Calculated properties

| compound | case | theory | remark | result |
|---|---|---|---|---|
| Ta(NH2)Cp2 adsorbed on N-terminated ε-TaN(10-11) | - | rev-vdW-DF2 | - | sum of net atomic Bader charges over the adsorbate -0.57 e; change in work function due to adsorption of one adsorbate per 1.96 nm² -0.67 eV; highest adsorbate normal-mode frequency (harmonic approximation) 3441 1/cm |
| SiMeCl3 adsorbed on amorphous HfO2 with 6.7 OH per nm² | adsorbed as the whole molecule, 0.84 per square nanometre | r²SCAN+rVV10 | one small patch, and a learned potential made the glass; at best metastable, as a reacted form is lower in r2SCAN+rVV10; a bond of the surface opens | adsorbate charge state from Bader charge analysis (net charge, electron gain negative) 0.05 e; vacuum energy level shift on adsorption 0.50 eV |
| GeH4 adsorbed at the bare (10-10) facet of AlN | adsorbed as the whole molecule, 1.08 per square nanometre | r²SCAN+rVV10 | at best metastable, as a reacted form is lower in r2SCAN+rVV10 | adsorbate charge state from Bader charge analysis (net charge, electron gain negative) -0.04 e; vacuum energy level shift on adsorption -0.46 eV |
| Al/Co-terminated CoAl(110) with adsorbed CH3NC(CH3)NCH | - | rev-vdW-DF2 | - | sum of net atomic Bader charges over the adsorbate -1.28 e; change in work function due to adsorption of one adsorbate per 0.91 nm² -1.49 eV; highest adsorbate normal-mode frequency (harmonic approximation) 3063 1/cm |
| SiH(NMe2)3 adsorbed on amorphous SiO2 with 4.1 OH per nm² | adsorbed as the whole molecule, 0.69 per square nanometre | r²SCAN+rVV10 | one small patch, and a learned potential made the glass; the surface is metastable, as it has a lower form | adsorbate charge state from Bader charge analysis (net charge, electron gain negative) 0.16 e; vacuum energy level shift on adsorption -0.63 eV |
| Mo(NH2)Cl3 bound to the (001) face of β-Mo2N terminated by both molybdenum and nitrogen | - | rev-vdW-DF2 | - | sum of net atomic Bader charges over the adsorbate -1.12 e; change in work function due to adsorption of one adsorbate per 1.08 nm² 0.01 eV; highest adsorbate normal-mode frequency (harmonic approximation) 3397 1/cm |
| MoOCl4 adsorbed on hydroxylated anatase TiO2(001), with 4.7 terminal OH per nm² | coverage 0.78 per nm², intact | r²SCAN+rVV10 | the real surface's reconstruction is left out | adsorbate charge state from Bader charge analysis (net charge, electron gain negative) -0.03 e; vacuum energy level shift on adsorption 0.32 eV |
| Si2H6(ads) on TiN(111) with oxygen termination (1 ML, next nitrogen sites) and an H:O ratio of 1:3 in the terminating layer, H being bound to O | adsorbed as the whole molecule, 1.08 per square nanometre | r²SCAN+rVV10 | an idealized termination; some Bader basins are ill defined | adsorbate charge state from Bader charge analysis (net charge, electron gain negative) 0.03 e |
| CH3C(CH)OH adsorbed on Ni/Si-terminated NiSi(111) | - | rev-vdW-DF2 | - | sum of net atomic Bader charges over the adsorbate -1.77 e; change in work function due to adsorption of one adsorbate per 1.16 nm² -0.52 eV; highest adsorbate normal-mode frequency (harmonic approximation) 3589 1/cm |
| Ru(tmm)(CO)2 adsorbed on Ru(0001) precovered with 9.8 O per nm² | 1.02 nm² cell, tmm: trimethylenemethane | rev-vdW-DF2 | - | sum of net atomic Bader charges over the adsorbate 0.08 e; change in work function due to adsorption -1.02 eV; highest adsorbate normal-mode frequency (harmonic approximation) 3159 1/cm |
| RhCl2 on Rh(111) with 15.9 preadsorbed Si atoms per nm² | slab area 1.01 × 10⁻¹⁴ cm² per cell | rev-vdW-DF2 | a bond is so stretched that an adsorbate may be little more than its pieces | sum of net atomic Bader charges over the adsorbate -1.84 e; change in work function due to adsorption 0.67 eV; highest adsorbate normal-mode frequency (harmonic approximation) 355 1/cm |
| Cp adsorbed on Al/Ni-terminated NiAl(110) | - | rev-vdW-DF2 | - | sum of net atomic Bader charges over the adsorbate -0.89 e; change in work function due to adsorption of one adsorbate per 0.94 nm² -0.81 eV; highest adsorbate normal-mode frequency (harmonic approximation) 3101 1/cm |
| NMe3 adsorbed on W(110), with half a layer of O in threefold hollows (2×1) | adsorbed as the whole molecule, 0.88 per square nanometre | r²SCAN+rVV10 | - | adsorbate charge state from Bader charge analysis (net charge, electron gain negative) 0.12 e; adsorbate-induced work function change -0.94 eV |
| octafluorocyclobutane adsorbed on β-Si3N4(0001) with 6.0 OH and 6.0 NH per nm² | adsorbed as the whole molecule, 0.67 per square nanometre | r²SCAN+rVV10 | the surface is metastable, as it has a lower form | adsorbate charge state from Bader charge analysis (net charge, electron gain negative) -0.03 e; vacuum energy level shift on adsorption -0.13 eV |
| RuCpEt(CO)2 adsorbed on bare Co(0001) | coverage 0.68 per nm², intact | r²SCAN+rVV10 | the program warned about an electronic state | adsorbate charge state from Bader charge analysis (net charge, electron gain negative) -1.02 e; adsorbate-induced work function change -0.90 eV; adsorbate magnetic moment, Hirshfeld spin analysis, magnitude 0.26 μ_B |
| SiH3Cl adsorbate on the clean (111) surface of copper | adsorbed as the whole molecule, 1.14 per square nanometre | r²SCAN+rVV10 | at best metastable, as a reacted form is lower in r2SCAN+rVV10 | adsorbate charge state from Bader charge analysis (net charge, electron gain negative) -0.18 e; adsorbate-induced work function change -0.19 eV |
| SiH2CH3 adsorbed on the Si-terminated Mo5Si3(110) surface | - | rev-vdW-DF2 | - | sum of net atomic Bader charges over the adsorbate -0.16 e; change in work function due to adsorption of one adsorbate per 1.01 nm² -0.24 eV; highest adsorbate normal-mode frequency (harmonic approximation) 3015 1/cm |
| Sn(NMe2)4 adsorbed on bare Si0.5Ge0.5(100), with buckled dimers (p(2×2)) | adsorbed as the whole molecule, 0.82 per square nanometre | r²SCAN+rVV10 | one random arrangement of the alloy; at best metastable, as a reacted form is lower in r2SCAN+rVV10 | adsorbate charge state from Bader charge analysis (net charge, electron gain negative) -0.15 e; vacuum energy level shift on adsorption -1.10 eV |
| SiI2CH3 adsorbed on Si-terminated TaSi2(10-12) | - | rev-vdW-DF2 | - | sum of net atomic Bader charges over the adsorbate -0.35 e; change in work function due to adsorption of one adsorbate per 1.53 nm² -0.20 eV; highest adsorbate normal-mode frequency (harmonic approximation) 3031 1/cm |
| MgCp2 adsorbed on Ge(100)-(2×1), with one H on each dimer atom | adsorbed as the whole molecule, 0.78 per square nanometre | r²SCAN+rVV10 | - | adsorbate charge state from Bader charge analysis (net charge, electron gain negative) -0.01 e; vacuum energy level shift on adsorption -0.15 eV |
| SiClI2(ads) on the mixed Si–Ti termination of C54-TiSi2(131) (unit cell edges a < b < c) | - | rev-vdW-DF2 | some starts fell apart, so it may be short-lived | sum of net atomic Bader charges over the adsorbate -0.75 e; change in work function due to adsorption of one adsorbate per 1.11 nm² 0.43 eV; highest adsorbate normal-mode frequency (harmonic approximation) 481 1/cm |
| SiH3 adsorbed on Mo(110) precovered with 4.5 N(CH3)2 per nm² | 1.12 nm² cell | rev-vdW-DF2 | the layer rearranges into a higher form than its reference, and a lower one may exist | sum of net atomic Bader charges over the adsorbate -0.57 e; change in work function due to adsorption 0.10 eV; highest adsorbate normal-mode frequency (harmonic approximation) 2043 1/cm |
| MoO2Cl2 + bare rutile SnO2(110) system | adsorbed as the whole molecule, 0.78 per square nanometre | r²SCAN+rVV10 | partly dissociated, with a bond stretched by over 18%; at best metastable, as a reacted form is lower in r2SCAN+rVV10; a bond of the surface opens | adsorbate charge state from Bader charge analysis (net charge, electron gain negative) -0.30 e; vacuum energy level shift on adsorption 0.26 eV |
| SiCl4 adsorbed on bare GaSb(110) | coverage 0.63 per nm², intact | r²SCAN+rVV10 | - | adsorbate charge state from Bader charge analysis (net charge, electron gain negative) -0.04 e; vacuum energy level shift on adsorption -0.20 eV |
| C2H5SH* on clean In0.5Ga0.5As(110) | adsorbed as the whole molecule, 0.69 per square nanometre | r²SCAN+rVV10 | the alloy is an ordered stand-in | adsorbate charge state from Bader charge analysis (net charge, electron gain negative) 0.08 e; vacuum energy level shift on adsorption -0.50 eV |
| Al/Rh-terminated RhAl(110) with adsorbed CH3CH2CH2 | - | rev-vdW-DF2 | - | sum of net atomic Bader charges over the adsorbate -0.19 e; change in work function due to adsorption of one adsorbate per 1.01 nm² -0.40 eV; highest adsorbate normal-mode frequency (harmonic approximation) 3010 1/cm |
| Al(C2H5)I adsorbed on Al-terminated θ-CuAl2(001) | - | rev-vdW-DF2 | - | sum of net atomic Bader charges over the adsorbate 0.08 e; change in work function due to adsorption of one adsorbate per 1.46 nm² 0.16 eV; highest adsorbate normal-mode frequency (harmonic approximation) 2973 1/cm |
| ZrCp(NMe2)3 adsorbed on a free monolayer of h-BN | adsorbed as the whole molecule, 0.74 per square nanometre | r²SCAN+rVV10 | - | adsorbate charge state from Bader charge analysis (net charge, electron gain negative) 0.00 e; vacuum energy level shift on adsorption -0.04 eV |
| adsorbed SF4 on a bare α-Al2O3 (0001) surface | adsorbed as the whole molecule, 0.73 per square nanometre | r²SCAN+rVV10 | partly dissociated, with a bond stretched by over 18%; at best metastable, as a reacted form is lower in r2SCAN+rVV10 | adsorbate charge state from Bader charge analysis (net charge, electron gain negative) -0.33 e; vacuum energy level shift on adsorption 0.01 eV |
| MoO2Cl2 adsorbed on bare bixbyite Y2O3(111) | coverage 0.52 per nm², intact | r²SCAN+rVV10 | partly dissociated, with a bond stretched by over 18%; at best metastable, as a reacted form is lower in r2SCAN+rVV10 | adsorbate charge state from Bader charge analysis (net charge, electron gain negative) -0.52 e; vacuum energy level shift on adsorption 0.69 eV |
| Mo(C6H6) adsorbed on the Si-terminated (10-11) surface of hexagonal MoSi2 | - | rev-vdW-DF2 | - | sum of net atomic Bader charges over the adsorbate 0.36 e; change in work function due to adsorption of one adsorbate per 1.07 nm² -0.94 eV; highest adsorbate normal-mode frequency (harmonic approximation) 3116 1/cm |
| atomic O adsorbed on bare Cu2O(111) | coverage 0.81 per nm² | r²SCAN+rVV10 | the gap nearly closes, so it's sensitive to the cell and method; the surface is metastable, as it has a lower form; a bond of the surface opens | adsorbate charge state from Bader charge analysis (net charge, electron gain negative) -1.00 e; vacuum energy level shift on adsorption 0.24 eV; adsorbate magnetic moment, Hirshfeld spin analysis, magnitude 0.22 μ_B |